Simulation summary

GGA-PBEsol gives the point defect Va_O^{0} (next to 2 Hf and 1 V) in orthorhombic HfVO4 (Cmmm) (24 atoms/cell) (remark: doubtful) a density of states within about 0.4 eV of the Fermi level of 0.491 states/eV per atom and a spin polarisation near the Fermi level of 98.79 %.
MACE-MPA-0 (machine-learned potential) gives the (001) surface of Al4SiO8 (C2/m) (7.4 Å film) a surface energy of 1.37 J/m².
GGA-PBE predicts that the point defect Vac_Al^{0} (6-fold site) in monoclinic YSc2Al3N6 (Cm) (24 atoms/cell) has a net spin moment of the cell of 1 μB and a largest spin moment on one atom of 0.220 μB.
PBE+D3(BJ) gives P substituting for S (site 3 of 3) in Sn2S3Se (P3m1) (1 in 12) a substitution energy of 2.02 eV.
LAK gives the point defect C_As (site 1 of 2) in orthorhombic In4NAs2Sb (Pmm2) (x_C = 12.5%) a density of states within about 0.4 eV of the Fermi level of 0.124 states/eV per atom.
PET-OMat-S (machine-learned potential) gives monoclinic In3PAsSb (Cm) an energy of formation of -0.17 eV per atom.
PW91 predicts that a (100) slab of tetragonal LaNi2Ge2 (I4/mmm) (t_film = 4.2 Å) has a work function of 3.67 eV.
In the lab, MgGeO3 (phase not stated) shows a formation enthalpy of -1208.3 kJ/mol (298 K). MACE-MPA-0 (machine-learned potential) predicts that rhombohedral MgGeO3 (R32) has an energy of formation of -2.22 eV per atom.
PBE+D3(BJ) gives the point defect Cl_S (site 4 of 5) in trigonal ordered NbS1.25Se0.75 (P3m1) (x_Cl = 20%) (remark: doubtful: the average over energy may be far from the value at the Fermi level itself, and can even change the other way) a density of states within about 0.4 eV of the Fermi level of 0.543 states/eV per atom.
GGA-PBEsol gives Fe substituting for Mo (next to 3 S and 3 Te) in Mo2STe3 (P3m1) (12.5% Fe) (remark: doubtful: the moment doesn't fit the electron count, so bands are partly filled on this k-mesh) a net spin moment of the cell of 2.125 μB and a largest spin moment on one atom of 2.037 μB.
PET-OMAD-S (machine-learned potential) predicts that a (11-20) slab of hexagonal MgPb3 (P-6m2) (t_film = 3.5 Å) has a surface energy of 0.46 J/m².
DFT-LDA gives a sheet of PtTeSe (remark: doubtful) an ionization potential of 5.09 eV.
DFT-LDA predicts that the point defect Vac_Ge^{0} in tetragonal MgGa2GeN4 (I-4) (40-site supercell, all Δμ = 0 relative to the elemental phases) (remark: doubtful: it includes the strain energy of another functional's geometry) has a defect formation energy of 9.49 eV.
GGA-PBEsol gives the point defect Vac_Te^{0} (next to 3 Sb and 3 Te) in rhombohedral GeSb2Te4 (R-3m) (28 atoms/cell) a mean outward shift of the defect site's first shell of neighbours of -0.132 Å and a largest shift of a host atom of 0.468 Å.
r2SCAN+D3(BJ) predicts that trigonal Al3PAs2 (P3m1) has a hole mass (harmonic mean over directions) of 0.300 m_e.
DFT-LDA gives cubic RhAl3 (Pm-3m) a density of states within about 0.2 eV of the Fermi level of 0.320 states/eV per atom.